Tetrakis(dimethylamido)hafnium adsorbed on a full inhibitor layer of pivalic acid (bound by tBuCOOH + OH* → C5H9O2* + H2O; 2.8 per nm²) on OH-terminated amorphous SiO2 (4.1 OH nm⁻²) (1.45 nm² slab cell, gas phase at 10 Pa) was studied in transition-state theory on ωB97M-V//r²SCAN+rVV10 (remark: not checked against measurements; one patch of a glass that a learned potential made; the slab has a lower form; with estimated vibrations), where its log10 of the equilibrium fractional coverage by the intact molecule, ignoring reactions (250 °C) equals -8.0.